## Al2GaIn2P5 (space group R3m, rhombohedral)
PBE results
min. optical phonon freq. at Γ (imag. as negative): 44.15 cm^-1